First-principles data

1. adsorbate-free Al(111), surface Al atom (bonded to 9 Al, and to Cl of the adsorbate; 0.2 Å above the adsorbate-free surface's top heavy atom; one of 2 alike) beside intact adsorbed SiH2Cl2, surface coverage 0.91 nm⁻²: PBEsol ΔSCF on r2SCAN+rVV10 geometries (remark: its lab check passed, but had no case like this; partly dissociated, with a bond stretched by over 18%; at best metastable, as a reacted form is lower) core-level Al 2p3/2 binding energy (from the Fermi level, calibrated to one measured line) 73.06 eV, core-level Al 2p3/2 binding-energy shift (relative to the substrate's own line) 0.42 eV
2. amorphous Al2O3 with 7.2 OH per nm², surface Al atom (bonded to 4 O, and to C of the adsorbate; 1.5 Å below the adsorbate-free surface's top heavy atom) beside reacted InMe3 (split into C2H6In (on O) and CH3 (on Al)), coverage 0.90 per nm²: HSE06 ΔSCF on r2SCAN+rVV10 geometries (remark: its lab check passed, but had no case like this; one small patch, and a learned potential made the glass; the surface is metastable, as it has a lower form; its calibration, in a metal, may not carry over; other products may be lower) core-level Al 2p3/2 binding energy (from the vacuum level of the adsorbate-free surface, calibrated to one measured line) 79.02 eV
3. bare AlN (10-10) substrate, surface Al atom (bonded to 3 N, and to Cl of the adsorbate; level with the adsorbate-free surface's top heavy atom; Al-N 1.78 to 1.90 Å, Al-adsorbate Cl 2.35 Å; one of 2 alike) beside intact adsorbed ZrCl4, surface coverage 1.08 nm⁻²: HSE06 ΔSCF on r2SCAN+rVV10 geometries (remark: its lab check passed, but had no case like this; its calibration, in a metal, may not carry over) core-level Al 2p3/2 binding energy (from the vacuum level of the adsorbate-free surface, calibrated to one measured line) 77.97 eV
4. α-cristobalite SiO<sub>2</sub>(101) slab with single (Q3) silanols at a coverage of 4.9 nm⁻², Al atom (in AlCl3; bonded to 3 Cl, and to O of the surface; one of 2 alike) of reacted Al2Cl6 (split into 2 × AlCl3 (on O)), surface coverage 0.61 nm⁻²: PBEsol ΔSCF on r2SCAN+rVV10 geometries (remark: its lab check passed, but had no case like this; its calibration, in a metal, may not carry over; other products may be lower) core-level Al 2p3/2 binding energy (from the vacuum level of the adsorbate-free surface, calibrated to one measured line) 80.49 eV
5. bare Rh(111), Al atom (in CH3AlCl; bonded to C and Cl, and to 3 Rh of the surface) of reacted AlMe2Cl (split into CH3AlCl (on Rh) and CH3 (on Rh)), coverage 1.01 per nm²: r2SCAN ΔSCF on r2SCAN+rVV10 geometries (remark: its lab check passed, but had no case like this; its calibration, in a metal, may not carry over; other products may be lower) core-level Al 2p3/2 binding energy (from the Fermi level, calibrated to one measured line) 72.62 eV
6. bare RuAl (110) substrate, surface Al atom (bonded to 6 Ru and 4 Al, and to 2 Co of the adsorbate; 0.1 Å below the adsorbate-free surface's top heavy atom) beside reacted dicobalt hexacarbonyl tert-butylacetylene (split into C10H9Co2O4 (on Al and Ru), 2 × CO (on Ru) and H (on Ru)), surface coverage 1.00 nm⁻²: r2SCAN ΔSCF on r2SCAN+rVV10 geometries (remark: its lab check passed, but had no case like this; its calibration, in a metal, may not carry over; other products may be lower) core-level Al 2p3/2 binding energy (from the Fermi level, calibrated to one measured line) 72.01 eV
7. bare NiAl (110) substrate, surface Al atom (bonded to 6 Ni and 3 Al, and to F of the adsorbate; 0.1 Å above the adsorbate-free surface's top heavy atom) beside reacted CF2 (split into CF (on Al and Ni) and F (on Al)), surface coverage 1.08 nm⁻²: PBEsol ΔSCF on r2SCAN+rVV10 geometries (remark: its lab check passed, but had no case like this; its calibration, in a metal, may not carry over; other products may be lower) core-level Al 2p3/2 binding energy (from the Fermi level, calibrated to one measured line) 72.92 eV